First-principles data

formula & case & theory & remark & quadrupole coupling C_Q of ¹⁷O [MHz] & field-gradient asymmetry η \\
\hline
amorphous form of InGaZnO4 & O atom (bonded to 1 In, 1 Ga and 1 Zn; 2.70 Å from the defect) at an O vacancy holding one H (charge +1; as H on metal; the missing O was bonded to 2 Ga and 1 Zn; nearest metals Zn at 2.2 Å, Ga at 2.2 Å, Ga at 2.4 Å, Zn at 2.8 Å and Ga at 3.2 Å) & r²SCAN & such values missed their lab check; a learned potential made the glass & 4.41 & 0.25 \\